{"compound": "Ta6NbC7", "space_group": "Immm, No. 71", "method": "MACE-MPA-0 (machine-learned potential)", "volume per atom [A^3/atom]": 11.2}
{"compound": "CdPbSeTe", "space_group": "R3m, No. 160", "method": "DFT-PBE", "volume per atom [A^3/atom]": 29.3}
{"compound": "InB3N4", "space_group": "P-43m, No. 215", "method": "r2SCAN+D4", "G_Hill [GPa]": 150.0, "aggregate Young's modulus Y (VRH) [GPa]": 382.4, "C11 [GPa]": 470.9, "C12 [GPa]": 189.2, "C44 [GPa]": 156.4}
{"compound": "RhPtPb4", "space_group": "Cmme, No. 67", "method": "MACE-MPA-0 (machine-learned potential)", "bulk elastic modulus [GPa]": 72}
{"compound": "TiVGe2Si2", "space_group": "F222", "method": "DFT-PBE", "density of states within about 0.2 eV of the Fermi energy [states/eV per atom]": 0.366}
{"compound": "HgAl2Te4", "space_group": "I-4, No. 82", "system": "at 4 GPa", "method": "DFT (LDA)", "directionally averaged hole effective mass (harmonic mean) [mₑ]": 0.221}
{"compound": "SrV2As2O10", "space_group": "Fdd2, No. 43", "method": "DFT-r2SCAN", "highest spin magnetic moment among all atomic sites [μ_B]": 1.090}
{"compound": "α-Zn3P2", "space_group": "P4_2/nmc, No. 137", "system": "+1.6% uniaxial strain along [100]", "method": "HSE06@PBE", "computed direct gap E_g,dir [eV]": 0.928, "measured": "unstrained Zn3P2 (P42/nmc): band gap = 1.5 eV (300 K, direct)"}
{"compound": "NbSeS", "space_group": "P-6m2, No. 187", "method": "optB86b-vdW", "remark": "doubtful: it includes the strain energy of another functional's geometry", "heat of formation [eV atom⁻¹]": -1.01}
{"compound": "FeCoGeSi", "space_group": "P21", "method": "DFT-PBE", "remark": "doubtful", "density of states within about 0.2 eV of the Fermi energy [states/eV per atom]": 0.348, "DOS spin polarization near E_F [%]": -48.72}
{"compound": "PbIrPAs", "space_group": "P3m1, No. 156", "system": "-2% biaxial strain in the (0001) plane", "method": "DFT (LDA)", "density of states within about 0.2 eV of the Fermi energy [states/eV per atom]": 0.441, "mean magnitude of the group velocity on the Fermi surface [10⁵ m/s]": 6.521}
{"compound": "WTeMo2O12", "space_group": "P4, No. 75", "system": "-2.25% biaxial strain in the (100) plane, other dimensions held", "method": "DFT-PBEsol", "remark": "doubtful", "average electron effective mass [mₑ]": 0.22}
{"compound": "Pb2HfTiO6", "space_group": "P4mm, No. 99", "method": "MACE-MPA-0 (machine-learned potential)", "C11 [GPa]": 240.1, "C12 [GPa]": 75.12, "C13 [GPa]": 80.41, "C33 [GPa]": 104.3, "C44 [GPa]": -125.6}
{"compound": "PbIn2O4", "space_group": "Ama2, No. 40", "system": "+2.25% shear strain between [001] and [010]", "method": "DFT-r2SCAN", "mean nearest-neighbor separation [Å]": 2.080, "shortest center-to-vertex distance in the In coordination polyhedron [Å]": 2.040, "longest In–neighbour distance in the first coordination sphere [Å]": 2.090}
{"compound": "rock-salt BaTe", "space_group": "Fm-3m", "method": "GW (G₀W₀@PBE)", "computed band gap E_g [eV]": 2.52}
{"compound": "Na3V6N11", "space_group": "P4bm, No. 100", "system": "+2.4% biaxial strain in the (100) plane", "method": "DFT-r2SCAN", "unit cell dimension c [Å]": 5.219, "ρ_calc [g/cm³]": 3.076, "mean nearest-neighbor separation [Å]": 1.903, "shortest center-to-vertex distance in the N coordination polyhedron [Å]": 1.756, "longest N–neighbour distance in the first coordination sphere [Å]": 1.878, "lattice strain Δd/d_0 of the (100) planes [%]": -2.027}